formula	symmetry	case	method	remark	result	measured
Hf$_3$Zr$_2$S$_5$Te$_5$	P3m1	under biaxial strain of +0.5% in the (0001) plane	PBE+D3(BJ)	doubtful	density of electronic states g(E) within roughly 0.4 eV on either side of the Fermi level 0.252 states/eV per atom	-
Co2SiO4	Fd-3m	+2.4% biaxial strain in the (110) plane, other dimensions held	r²SCAN	-	density of electronic states g(E) within roughly 0.4 eV on either side of the Fermi level 0.579 states/eV per atom; spin polarization around the Fermi energy -99.96 %; highest spin moment of any atom 2.692 μB	unstrained Co2SiO4 (olivine, Pnma): ordered moment 3.86 μB (single crystal, for Co, 2.5 K, Co1 site (0,0,0), total moment, single-crystal neutron diffraction)
ordered ZrGe$_{0.25}$Si$_{1.75}$	C2	using the Ti$_4$GeSi$_7$ cell parameters	revTPSS	-	density of electronic states g(E) within roughly 0.4 eV on either side of the Fermi level 0.301 states/eV per atom	-
Ti$_3$V$_2$Si$_3$	P6$_3$/mcm	under biaxial strain of -1% in the (10$\bar{1}$0) plane	GGA-PBE	-	density of electronic states g(E) within roughly 0.4 eV on either side of the Fermi level 0.659 states/eV per atom	-
ZrHf7Si8	Pmmm	-	rSCAN	-	density of electronic states g(E) within roughly 0.4 eV on either side of the Fermi level 0.462 states/eV per atom	-
CoNi$_3$Si$_8$	Pmmm	under biaxial strain of -2% in the (001) plane	GGA-PBEsol	-	density of electronic states g(E) within roughly 0.4 eV on either side of the Fermi level 0.203 states/eV per atom	-
Co$_2$Pt$_5$NiSi$_8$	Cm	uniaxial ε_[100] = +2%, ε$_⊥$ = 0	GGA-PBEsol	-	density of electronic states g(E) within roughly 0.4 eV on either side of the Fermi level 0.268 states/eV per atom; strain energy per atom 5.049 meV per atom; σ (uniaxial, tension positive) 5.881 GPa	-
AuCu$_2$Sn$_3$	P$\bar{3}$m1	-	PW91	-	density of electronic states g(E) within roughly 0.4 eV on either side of the Fermi level 0.350 states/eV per atom	-
Zr3CN2	C2/m	+1.8% shear strain between [001] and [010]	WC	-	density of electronic states g(E) within roughly 0.4 eV on either side of the Fermi level 0.288 states/eV per atom	-
W3Hf4MoSi8	Pm	on the lattice of W3Ti4MoSi8	LDA	-	density of electronic states g(E) within roughly 0.4 eV on either side of the Fermi level 0.495 states/eV per atom	-
Hf$_6$C$_5$	C2/m	-	LDA	-	density of electronic states g(E) within roughly 0.4 eV on either side of the Fermi level 0.229 states/eV per atom	-
thiospinel FeCr$_2$S$_4$	-	-	r²SCAN	not the ground state; doubtful	density of electronic states g(E) within roughly 0.4 eV on either side of the Fermi level 0.409 states/eV per atom; spin polarization around the Fermi energy -88.96 %	-
Ga$_4$Al$_2$N$_3$P$_3$	Cm	under biaxial strain of -1.5% in the (100) plane	GGA-PBEsol	-	density of electronic states g(E) within roughly 0.4 eV on either side of the Fermi level 0.030 states/eV per atom; strain energy per atom 4.413 meV per atom; average in-plane normal stress (+ tensile, − compressive) -3.071 GPa	-
Si3CGe2	Cm	+1% biaxial strain in the (010) plane	GGA-PBEsol	-	density of electronic states g(E) within roughly 0.4 eV on either side of the Fermi level 0.161 states/eV per atom; strain energy per atom 1.929 meV per atom; average in-plane normal stress (+ tensile, − compressive) 1.875 GPa	-
V$_4$Ni$_4$SnSi$_3$	P$\bar{4}$3m	-	vdW-DF-cx	-	density of electronic states g(E) within roughly 0.4 eV on either side of the Fermi level 0.923 states/eV per atom; spin polarization around the Fermi energy 73.87 %; highest spin moment of any atom 1.160 μB	-
CSi$_2$	P3m1	-	r²SCAN	-	density of electronic states g(E) within roughly 0.4 eV on either side of the Fermi level 0.209 states/eV per atom	-